Formula	Case	Theory	Remark	E$_{seg}$^FS, interstitial solute from bulk RhAl to the RhAl fracture surface (negative = bound) [eV]
hydrogen interstitial at the coincident-site interface joining RhAl(110) to the O-terminated α-quartz-type SiO$_2$(0001) face	1 solute per 1.25 nm², 10:6 surface unit cell match, twist angle 0°, SiO$_2$ strain 0.9% and -1.1%	DFT-r2SCAN	not checked against measurements; an idealized interface, with no sites tried inside the SiO2; the partner has distorted; the conductor would break within itself first; the fracture surfaces are metastable; the bare oxygen-rich face may have a lower form	-2.18